Computed values

Q: What does PBE0-D3(BJ)//ωB97X-D3(BJ) give for the gas-phase reaction e + Ga(GeH3)Cl2 → Ga(GeH3)Cl⁺ + Cl + 2e with rearrangement of the fragment ion (remark: not checked against measurements)?
A: The thermodynamic threshold (T = 0 K) is 10.60 eV.

Task: estimate the B2GP-PLYP-D3(BJ)//ωB97X-D3(BJ) result for the gas-phase dissociative electron attachment e⁻ + AlMe2Br → AlMeBr + CH3⁻ (remark: not checked against measurements).
Answer: thermodynamic threshold (T = 0 K) 3.48 eV

Task: estimate the CCSD(T)//ωB97X-D3(BJ) result for the gas-phase reaction e + NiOCl → NiO + Cl⁺ + 2e (remark: not checked against measurements; some of this molecule's thresholds have a large triples correction).
Answer: thermodynamic threshold (T = 0 K) 16.45 eV

Task: estimate the PBE0-D3(BJ)//ωB97X-D3(BJ) result for the gas-phase dissociative electron attachment e⁻ + LaMeCl2 → LaCl2 + CH3⁻ (remark: not checked against measurements).
Answer: thermodynamic threshold (T = 0 K) 2.78 eV

Q: What does B2GP-PLYP-D3(BJ)//ωB97X-D3(BJ) give for the gas-phase dissociative ionization e⁻ + SnCl2(thf) → SnCl(thf) + Cl⁺ + 2 e⁻ (thf: tetrahydrofuran) (remark: not checked against measurements)?
A: The thermodynamic threshold (T = 0 K) is 17.00 eV.

Q: What does r2SCAN-D4//ωB97X-D3(BJ) give for the gas-phase electron-impact dissociative ionization e + Ni(CO)2(PF3) → Ni(CO)2⁺ + PF3 + 2e (remark: not checked against measurements; the double hybrid and the other functionals disagree)?
A: The thermodynamic threshold (T = 0 K) is 9.80 eV.

Task: estimate the ωB97M-V//ωB97X-D3(BJ) result for the gas-phase dissociative electron attachment e⁻ + Zr(NMe2)2(OH) → Zr(NMe2)2⁻ + OH (remark: not checked against measurements).
Answer: thermodynamic threshold (T = 0 K) 5.24 eV

Task: estimate the CCSD(T)//ωB97X-D3(BJ) result for the gas-phase ion-pair formation e⁻ + Si(nPr)F2 → Si(nPr)F⁺ + F⁻ + e⁻ (remark: not checked against measurements).
Answer: thermodynamic threshold (T = 0 K) 10.23 eV